crystal, system, method, remark, result
amorphous SiO₂ surface with an OH density of 4.1 nm⁻², "reaction O-H* + RuO4 → O-RuO3(OH)* at a full inhibitor layer of octylphosphonic acid (bound by OctPO3H2 + OH* → PC8H18O3* + H2O; 4.1 per nm²), less one molecule per cell,, in-plane cell area 1.45 nm², pressure of the gas 10 Pa", transition-state theory on r2SCAN+rVV10, "not checked against measurements; an unconfirmed saddle; one patch of a glass that a learned potential made; the product can fall back, so it assumes a further step that takes 1 s; the reference layer relaxed to a lower form; the slab has a lower form; with estimated vibrations", "log10 of the net turnover frequency in s⁻¹ at 150 °C, neglecting competing reactions -19.8; log10 of the net turnover frequency in s⁻¹ at 250 °C, neglecting competing reactions -18.4; log10 of the net turnover frequency in s⁻¹ at 350 °C, neglecting competing reactions -17.4"
amorphous Al2O3 with 7.2 OH per nm², "reaction [C5H5N]* + Mo(CO)6 → [C5H5N]Mo(CO)5* + CO at a full inhibitor layer of pyridine (bound by pyridine → pyridine*; 0.9 per nm²), 1.11 nm² cell, gas at 10 Pa", transition-state theory on rev-vdW-DF2//r2SCAN+rVV10, "not checked against measurements; a product has no bond to the surface, and might desorb; from a constrained structure, not a true saddle; one patch of a glass that a learned potential made; other bonds change too; the slab has a lower form; with estimated vibrations", "log10 of the net turnover frequency in s⁻¹ at 150 °C, neglecting competing reactions -20.6; log10 of the net turnover frequency in s⁻¹ at 250 °C, neglecting competing reactions -16.7; log10 of the net turnover frequency in s⁻¹ at 350 °C, neglecting competing reactions -14.1"
W(110) (clean surface), "reaction MoCl5 → MoCl4* + Cl* at a full inhibitor layer of aniline (bound by aniline → C6H6N* + ½ H2; 2.0 per nm²), less one molecule per cell,, in-plane cell area 1.48 nm², pressure of the gas 10 Pa", transition-state theory on optB88-vdW//r2SCAN+rVV10, "not checked against measurements; the product can fall back, so it assumes a further step that takes 1 s; with estimated vibrations", "log10 of the net turnover frequency in s⁻¹ at 250 °C, neglecting competing reactions 1.2; log10 of the net turnover frequency in s⁻¹ at 400 °C, neglecting competing reactions 1.1; log10 of the net turnover frequency in s⁻¹ at 550 °C, neglecting competing reactions 1.1"
β-Si3N4(0001) with 6.0 OH and 6.0 NH per nm², "reaction O-H* + Ru(EtCp)2 → O-Ru(EtCp)* + EtCpH (Ru(EtCp)2 = bis(ethylcyclopentadienyl)ruthenium) at a full inhibitor layer of (dimethylamino)trimethylsilane (bound by SiMe3(NMe2) + H* → SiC3H9* + C2H7N; 2.0 per nm²), 1.50 nm² cell, gas at 10 Pa", transition-state theory on HSE06-D3(BJ)//r2SCAN+rVV10, not checked against measurements; an unconfirmed saddle; the slab has a lower form; with estimated vibrations, "log10 of the net turnover frequency in s⁻¹ at 150 °C, neglecting competing reactions -37.7; log10 of the net turnover frequency in s⁻¹ at 250 °C, neglecting competing reactions -30.8; log10 of the net turnover frequency in s⁻¹ at 350 °C, neglecting competing reactions -26.0"
"hydroxylated hexagonal La2O3(0001), with 10.0 OH per nm²", "reaction OH* + aniline → NHPh* + H2O, 1.20 nm² cell, gas at 10 Pa", transition-state theory on r2SCAN+rVV10, "this method missed its lab check on sticking probabilities; includes a rearrangement of the surface; the slab has a lower form; the surface has many forms, and lower ones may exist", "log10 of the net turnover frequency in s⁻¹ at 150 °C, neglecting competing reactions -3.8; log10 of the net turnover frequency in s⁻¹ at 250 °C, neglecting competing reactions -2.6; log10 of the net turnover frequency in s⁻¹ at 350 °C, neglecting competing reactions -1.7; log10 of the net turnover frequency in s⁻¹ at 450 °C, neglecting competing reactions -1.0"
amorphous HfO₂ surface with an OH density of 6.7 nm⁻², "reaction Ru(tmm)(CO)3 → Ru(tmm)(CO)2* + CO (Ru(tmm)(CO)3 = tricarbonyl(trimethylenemethane)ruthenium) at a full inhibitor layer of aniline (bound by aniline + OH* → C6H6N* + H2O; 4.2 per nm²), less one molecule per cell,, in-plane cell area 1.19 nm², pressure of the gas 10 Pa", transition-state theory on HSE06-D3(BJ)//r2SCAN+rVV10, "not checked against measurements; from a constrained structure, not a true saddle; one patch of a glass that a learned potential made; with estimated vibrations", "log10 of the net turnover frequency in s⁻¹ at 150 °C, neglecting competing reactions -24.5; log10 of the net turnover frequency in s⁻¹ at 250 °C, neglecting competing reactions -19.9; log10 of the net turnover frequency in s⁻¹ at 350 °C, neglecting competing reactions -16.8"
Ru(0001) (clean surface), "reaction RuO4 → RuO3* + O* at a full inhibitor layer of butyl(dimethylamino)dimethylsilane (bound by SiMe2(nBu)(NMe2) → SiC8H20N* + ½ H2; 1.9 per nm²), in-plane cell area 1.57 nm², pressure of the gas 10 Pa", transition-state theory on optB88-vdW//r2SCAN+rVV10, "not checked against measurements; an unconfirmed saddle; the inhibitors move aside, over an unknown barrier; with estimated vibrations", "log10 of the net turnover frequency in s⁻¹ at 150 °C, neglecting competing reactions 4.3; log10 of the net turnover frequency in s⁻¹ at 250 °C, neglecting competing reactions 4.3; log10 of the net turnover frequency in s⁻¹ at 350 °C, neglecting competing reactions 4.2"
clean (100)-oriented TiN surface, "reaction WF6 → WF5* + F* at a full inhibitor layer of acetylacetone (enol) (bound by Hacac → C5H7O2* + ½ H2; 3.4 per nm²), less one molecule per cell,, in-plane cell area 1.78 nm², pressure of the gas 10 Pa", transition-state theory on r2SCAN+rVV10, "not checked against measurements; from a constrained structure, not a true saddle; its electronic state is in doubt; the adsorbed precursor is ionized, so this holds only at about one per cell; the rate leaves out the wait in a deeper state, so may be far too fast; the top may be a constrained point on the way into the layer; with estimated vibrations", "log10 of the net turnover frequency in s⁻¹ at 250 °C, neglecting competing reactions 4.1; log10 of the net turnover frequency in s⁻¹ at 400 °C, neglecting competing reactions 4.1; log10 of the net turnover frequency in s⁻¹ at 550 °C, neglecting competing reactions 4.0"